DFT results

tetragonal ScGa2Al (space group P4/mmm) was studied in r²SCAN, where its mean Bader basin volume (Sc) equals 11.2 Å³, its mean Bader basin volume (Ga) equals 20.2 Å³ and its mean Bader basin volume (Al) equals 15.5 Å³.
hexagonal LiAu3Sn4 (space group P63mc) was studied in r²SCAN, where its elastic constant (C11) equals 100 GPa, its elastic constant (C12) equals 57.6 GPa, its elastic constant (C13) equals 53.7 GPa, its elastic constant (C33) equals 122 GPa and its elastic constant (C44) equals 21.2 GPa.
Within r2SCAN+rVV10 shifted to the HSE06 gap, orthorhombic CsCuPuSe3 (space group Cmcm) is found to have a theoretical onset above band gap of 0.32 eV, an onset of direct absorption at 10 per μm of 1.51 eV, a direct absorption at 589 nm of 28 per μm and an efficiency of an ideal solar cell 0.5 μm thick by direct absorption of 22.7 %.
hexagonal Ca3PdSn3Ge2 (space group P-62m) was studied in r²SCAN, where its colour CIELAB (L*) equals 78, its colour CIELAB (a*) equals 1, its colour CIELAB (b*) equals 1 and its colour CIELAB (C*) equals 1.